Computed values

* defect complex V_O + 2 H near the heterointerface of an amorphous SiO2 film on amorphous InGaZnO4, 0.3 Å into the amorphous SiO2 from interface 1: HISS (remark: one site in one model; shallow levels aren't counted; the passivant doesn't stay bonded at the defect; its depth differs with its charge) preferred charge state for a Fermi level at the valence band top of amorphous InGaZnO4 4 e, stable charge state with the Fermi level at the conduction band minimum of a-InGaZnO4 2 e
* an O vacancy with added S near the interface of amorphous Al2O3 on amorphous InGaZnO4, 2.4 Å into the amorphous InGaZnO4 from interface 1: HISS (remark: one site in one model; shallow levels aren't counted; includes a wider rearrangement of the stack) preferred charge state for a Fermi level at the valence band top of amorphous InGaZnO4 4 e, stable charge state with the Fermi level at the conduction band minimum of a-InGaZnO4 0.00 e
* Si_Hf near the a-HfO2/a-InGaZnO4 interface, 2.5 Å into the amorphous HfO2 from interface 2, at a site bonded to 6 O: HISS (remark: one site in one model; shallow levels aren't counted; includes a wider rearrangement of the stack) preferred charge state for a Fermi level at the valence band top of amorphous InGaZnO4 2 e, stable charge state with the Fermi level at the conduction band minimum of a-InGaZnO4 0.00 e